Crystal, Symmetry, Case, Theory, Remark, Result
cubic MgO, #225, "primary O recoil, PKA bonded to 6 Mg, 184-atom supercell, T = 0 K, recoil about 3° off [100] and 3° from the direction to a bonded neighbor, impact parameter 0.1 Å with the Mg atom 2.1 Å ahead", r²SCAN molecular dynamics, this method missed its lab check in oxides; from the kinematics of one head-on collision with a free atom, minimum H ion energy to give the threshold recoil (for any lasting damage) 457 eV; minimum He ion energy to give the threshold recoil (for any lasting damage) 159 eV; minimum B ion energy to give the threshold recoil (for any lasting damage) 106 eV; minimum F ion energy to give the threshold recoil (for any lasting damage) 103 eV; minimum Ar ion energy to give the threshold recoil (for any lasting damage) 125 eV; minimum As ion energy to give the threshold recoil (for any lasting damage) 176 eV
gaseous W(CO)2(NH3)⁻, -, "doublet, anion of: amminedicarbonyltungsten", B2GP-PLYP-D3(BJ)//ωB97X-D3(BJ), -, electronic energy of the quartet relative to the doublet 0.37 eV
N_O in amorphous In-Zn oxide (In:Zn = 1:2), -, at an O position whose bonds measured 2.02 and 2.04 Å to Zn and 2.09 and 2.16 Å to In before the defect was created, HSE, "a learned potential made the glass; not checked against measurements, and a related check on crystals missed; one site in one model", transition level above valence band (+1/-1) 1.63 eV
isolated neutral Cd–Hf diatomic system, -, "lowest potential curve found, separated-atom asymptote set to zero", scalar-relativistic r²SCAN, not checked against measurements, interaction energy (0.9 Å apart) 405.1 eV; interaction energy (1 Å apart) 251.0 eV